Computed values

DFT (PBEsol) gives Sc at the Σ5 (310)[001] symmetric tilt grain boundary in fcc Cu (1.24 solute atoms per nm²) (remark: the same calculation in r2SCAN missed its lab check) a segregation energy from its most stable site in bulk Cu (negative if bound) (most stable site) of -1.42 eV.